Simulation summary

Sc4CuAu2Zn (space group R-3m) was studied in DFT (r2SCAN), where its unscreened plasma energy of free electrons equals 4.29 eV, its least unscreened plasma energy over polarisations equals 4.19 eV, its lowest plasmon equals 12.49 eV, its plasmonic quality −ε1/ε2 at 633 nm equals 0.14, its sunlight absorbed by an opaque piece equals 45 % and its daylight through a 10 nm film equals 50 %.
Within DFT (r2SCAN), ZrTi3As2P2 (space group P3m1) is found to have a unscreened plasma energy of free electrons of 2.61 eV, a least unscreened plasma energy over polarisations of 1.96 eV, a lowest plasmon of 19.38 eV, a sunlight absorbed by an opaque piece of 47 %, a daylight through a 10 nm film of 27 % and a width of hyperbolic range of 0.00 eV.
Within DFT (r2SCAN), Zr4CoBi (space group P21/m) is found to have a unscreened plasma energy of free electrons of 1.83 eV, a least unscreened plasma energy over polarisations of 1.50 eV, a lowest plasmon of 15.89 eV, a sunlight absorbed by an opaque piece of 46 %, a daylight through a 10 nm film of 21 % and a width of hyperbolic range of 0.00 eV.
Within DFT (r2SCAN), ZnCu3Ti (space group Cmcm) is found to have a unscreened plasma energy of free electrons of 3.58 eV, a least unscreened plasma energy over polarisations of 2.51 eV, a lowest plasmon of 13.63 eV, a sunlight absorbed by an opaque piece of 46 %, a daylight through a 10 nm film of 30 % and a width of hyperbolic range of 0.00 eV.
Within DFT (r2SCAN), Cu2BaSb2 (space group I4/mmm) is found to have a unscreened plasma energy of free electrons of 2.91 eV, a least unscreened plasma energy over polarisations of 2.73 eV, a lowest plasmon of 12.47 eV, a sunlight absorbed by an opaque piece of 51 %, a daylight through a 10 nm film of 32 % and a width of hyperbolic range of 0.00 eV.
Within DFT (r2SCAN), Rh4TaTi5 (space group P4/mmm) is found to have a unscreened plasma energy of free electrons of 4.48 eV, a least unscreened plasma energy over polarisations of 2.01 eV, a lowest plasmon of 11.96 eV, a sunlight absorbed by an opaque piece of 40 %, a daylight through a 10 nm film of 28 % and a width of hyperbolic range of 0.00 eV.
Ga2MnSc3 (space group Cmmm) was studied in DFT (r2SCAN), where its unscreened plasma energy of free electrons equals 4.12 eV, its least unscreened plasma energy over polarisations equals 3.93 eV, its lowest plasmon equals 14.08 eV, its sunlight absorbed by an opaque piece equals 48 %, its daylight through a 10 nm film equals 26 % and its width of hyperbolic range equals 0.00 eV.
Cu3Al2 (space group R-3m) was studied in DFT (r2SCAN), where its unscreened plasma energy of free electrons equals 7.48 eV, its least unscreened plasma energy over polarisations equals 7.01 eV, its lowest plasmon equals 15.69 eV, its plasmonic quality −ε1/ε2 at 633 nm equals 0.05, its sunlight absorbed by an opaque piece equals 33 % and its daylight through a 10 nm film equals 15 %.
Cd4AuPdLi2 (space group P4/mmm) was studied in DFT (r2SCAN), where its unscreened plasma energy of free electrons equals 7.78 eV, its least unscreened plasma energy over polarisations equals 7.70 eV, its lowest plasmon equals 8.03 eV, its plasmonic quality −ε1/ε2 at 633 nm equals 3.1, its sunlight absorbed by an opaque piece equals 20 % and its daylight through a 10 nm film equals 53 %.
Within DFT (r2SCAN), Zn8Ir2Ni (space group Immm) is found to have a unscreened plasma energy of free electrons of 4.83 eV, a least unscreened plasma energy over polarisations of 3.26 eV, a lowest plasmon of 14.90 eV, a plasmonic quality −ε1/ε2 at 633 nm of 0.19, a sunlight absorbed by an opaque piece of 39 % and a daylight through a 10 nm film of 25 %.
Within DFT (r2SCAN), Nb2CrSe4 (space group C2/m) is found to have a unscreened plasma energy of free electrons of 1.24 eV, a least unscreened plasma energy over polarisations of 0.88 eV, a lowest plasmon of 21.17 eV, a sunlight absorbed by an opaque piece of 60 %, a daylight through a 10 nm film of 38 % and a width of hyperbolic range of 0.00 eV.
ZnPd2Fe (space group P4/mmm) was studied in DFT (r2SCAN), where its unscreened plasma energy of free electrons equals 6.26 eV, its least unscreened plasma energy over polarisations equals 5.85 eV, its plasmonic quality −ε1/ε2 at 633 nm equals 0.25, its sunlight absorbed by an opaque piece equals 36 %, its daylight through a 10 nm film equals 26 % and its width of hyperbolic range equals 0.00 eV.
Within DFT (r2SCAN), Ga4NiBa (space group Pmma) is found to have a unscreened plasma energy of free electrons of 4.12 eV, a least unscreened plasma energy over polarisations of 3.69 eV, a lowest plasmon of 12.24 eV, a sunlight absorbed by an opaque piece of 42 %, a daylight through a 10 nm film of 20 % and a width of hyperbolic range of 0.00 eV.
Within r²SCAN+rVV10, Y5PTe5 (space group C2/m) is found to have a unscreened plasma energy of free electrons of 3.29 eV, a least unscreened plasma energy over polarisations of 2.90 eV, a lowest plasmon of 1.30 eV, a width of clear window above plasmon of 0.44 eV, a sunlight absorbed by an opaque piece of 68 % and a daylight through a 10 nm film of 66 %.
Within DFT (r2SCAN), Ti5GeSb2 (space group I4/mcm) is found to have a unscreened plasma energy of free electrons of 2.39 eV, a least unscreened plasma energy over polarisations of 1.93 eV, a lowest plasmon of 18.74 eV, a sunlight absorbed by an opaque piece of 47 %, a daylight through a 10 nm film of 32 % and a width of hyperbolic range of 0.00 eV.
SrRhPdAl5 (space group Imm2) was studied in DFT (r2SCAN), where its unscreened plasma energy of free electrons equals 4.96 eV, its least unscreened plasma energy over polarisations equals 4.05 eV, its lowest plasmon equals 14.60 eV, its plasmonic quality −ε1/ε2 at 633 nm equals 0.62, its sunlight absorbed by an opaque piece equals 35 % and its daylight through a 10 nm film equals 35 %.
Nb3ScMg4N8 (space group R-3m) was studied in DFT (r2SCAN), where its unscreened plasma energy of free electrons equals 3.82 eV, its least unscreened plasma energy over polarisations equals 2.71 eV, its lowest plasmon equals 1.57 eV, its width of clear window above plasmon equals 0.84 eV, its sunlight absorbed by an opaque piece equals 63 % and its daylight through a 10 nm film equals 82 %.
Within DFT (r2SCAN), PtTi6Te2 (space group P-62m) is found to have a unscreened plasma energy of free electrons of 2.54 eV, a least unscreened plasma energy over polarisations of 1.47 eV, a lowest plasmon of 17.51 eV, a plasmonic quality −ε1/ε2 at 633 nm of 0.14, a sunlight absorbed by an opaque piece of 41 % and a daylight through a 10 nm film of 23 %.
PtAgAu (space group C2/m) was studied in DFT (r2SCAN), where its unscreened plasma energy of free electrons equals 5.68 eV, its least unscreened plasma energy over polarisations equals 5.09 eV, its lowest plasmon equals 22.92 eV, its plasmonic quality −ε1/ε2 at 633 nm equals 0.31, its sunlight absorbed by an opaque piece equals 35 % and its daylight through a 10 nm film equals 22 %.
Within DFT (r2SCAN), Ir6MgSi4 (space group P-6m2) is found to have a unscreened plasma energy of free electrons of 3.46 eV, a sunlight absorbed by an opaque piece of 49 %, a daylight through a 10 nm film of 25 %, a width of hyperbolic range of 0.00 eV and a mean interband ε2 from 800 to 2500 nm of 25.
Within DFT (r2SCAN), Au6HfSc (space group Pmm2) is found to have a unscreened plasma energy of free electrons of 4.39 eV, a least unscreened plasma energy over polarisations of 3.94 eV, a lowest plasmon of 11.56 eV, a sunlight absorbed by an opaque piece of 42 %, a daylight through a 10 nm film of 30 % and a width of hyperbolic range of 0.00 eV.
Sc4Ni2RhCu (space group R-3m) was studied in DFT (r2SCAN), where its unscreened plasma energy of free electrons equals 5.02 eV, its least unscreened plasma energy over polarisations equals 4.97 eV, its lowest plasmon equals 13.09 eV, its plasmonic quality −ε1/ε2 at 633 nm equals 0.41, its sunlight absorbed by an opaque piece equals 40 % and its daylight through a 10 nm film equals 47 %.
Within DFT (r2SCAN), CuZr3 (space group Imm2) is found to have a unscreened plasma energy of free electrons of 3.34 eV, a least unscreened plasma energy over polarisations of 2.75 eV, a lowest plasmon of 14.90 eV, a plasmonic quality −ε1/ε2 at 633 nm of 0.15, a sunlight absorbed by an opaque piece of 38 % and a daylight through a 10 nm film of 21 %.
Sn2Cu (space group Pnma) was studied in DFT (r2SCAN), where its unscreened plasma energy of free electrons equals 6.63 eV, its least unscreened plasma energy over polarisations equals 6.15 eV, its lowest plasmon equals 13.65 eV, its plasmonic quality −ε1/ε2 at 633 nm equals 1.1, its sunlight absorbed by an opaque piece equals 19 % and its daylight through a 10 nm film equals 13 %.
Sn2Ir2Sc (space group Pmmn) was studied in DFT (r2SCAN), where its unscreened plasma energy of free electrons equals 3.82 eV, its least unscreened plasma energy over polarisations equals 2.77 eV, its lowest plasmon equals 14.38 eV, its sunlight absorbed by an opaque piece equals 50 %, its daylight through a 10 nm film equals 27 % and its width of hyperbolic range equals 0.00 eV.
Ga3MgBa2Ge4 (space group P-4m2) was studied in DFT (r2SCAN), where its unscreened plasma energy of free electrons equals 4.78 eV, its least unscreened plasma energy over polarisations equals 1.04 eV, its lowest plasmon equals 12.29 eV, its sunlight absorbed by an opaque piece equals 43 %, its daylight through a 10 nm film equals 19 % and its width of hyperbolic range equals 0.59 eV.
MgPdPtGa (space group F-43m) was studied in DFT (r2SCAN), where its unscreened plasma energy of free electrons equals 7.56 eV, its lowest plasmon equals 16.49 eV, its plasmonic quality −ε1/ε2 at 633 nm equals 1.4, its sunlight absorbed by an opaque piece equals 27 %, its daylight through a 10 nm film equals 53 % and its mean interband ε2 from 800 to 2500 nm equals 15.
Al3ScLa12 (space group P4/mmm) was studied in DFT (r2SCAN), where its unscreened plasma energy of free electrons equals 2.98 eV, its least unscreened plasma energy over polarisations equals 2.77 eV, its lowest plasmon equals 10.27 eV, its plasmonic quality −ε1/ε2 at 633 nm equals 0.57, its sunlight absorbed by an opaque piece equals 30 % and its daylight through a 10 nm film equals 19 %.
Within r²SCAN+U, NaMn7O12 (space group Im-3) is found to have a unscreened plasma energy of free electrons of 2.72 eV, a sunlight absorbed by an opaque piece of 74 %, a daylight through a 10 nm film of 70 % and a mean interband ε2 from 800 to 2500 nm of 4.0.
Within DFT (r2SCAN), BiZnPd6 (space group P4/mmm) is found to have a unscreened plasma energy of free electrons of 3.78 eV, a least unscreened plasma energy over polarisations of 3.63 eV, a plasmonic quality −ε1/ε2 at 633 nm of 0.21, a sunlight absorbed by an opaque piece of 36 %, a daylight through a 10 nm film of 15 % and a width of hyperbolic range of 0.00 eV.
MgSc3S (space group Pm-3m) was studied in DFT (r2SCAN), where its unscreened plasma energy of free electrons equals 2.57 eV, its lowest plasmon equals 8.05 eV, its sunlight absorbed by an opaque piece equals 50 %, its daylight through a 10 nm film equals 30 % and its mean interband ε2 from 800 to 2500 nm equals 22.
Zr6MnRu5 (space group Immm) was studied in DFT (r2SCAN), where its unscreened plasma energy of free electrons equals 4.64 eV, its least unscreened plasma energy over polarisations equals 4.53 eV, its lowest plasmon equals 11.56 eV, its sunlight absorbed by an opaque piece equals 45 %, its daylight through a 10 nm film equals 17 % and its width of hyperbolic range equals 0.00 eV.